Calculated properties

With HISS, we obtain for InGa3P3As in R3m a calculated smallest direct gap of 1.579 eV.
Calculations on Ca4S3Se in No. 123 (under 0.5 GPa) with optB88-vdW yield a calculated smallest direct gap of 2.369 eV.
Calculations on SrZnAs in No. 12 with r²SCAN+SOC yield a calculated smallest direct gap of 1.148 eV.
With HSE06+D3(BJ), we obtain for TiSn2S6 in No. 162 a calculated smallest direct gap of 1.100 eV, a shear modulus (VRH average) of 26.69 GPa, an isotropic Young's modulus in the Voigt–Reuss–Hill (VRH) scheme of 66.49 GPa, a C11 of 138.8 GPa, a C12 of 41.65 GPa and a C13 of 15.09 GPa.
Calculations on Cs2Cu2Cl2IBr in Amm2 (+4.5% uniaxial strain along [001], other dimensions held) with PBEsol+U yield a calculated smallest direct gap of 2.365 eV.
Calculations on TlGeSbI6 in No. 149 with AM05 yield a calculated smallest direct gap of 1.615 eV.
Calculations on Lu6TeO12 in No. 148 with DFT-r2SCAN yield a calculated smallest direct gap of 3.295 eV.
With DFT-r2SCAN, we obtain for ZnHg2S3 in No. 9 a calculated smallest direct gap of 0.550 eV.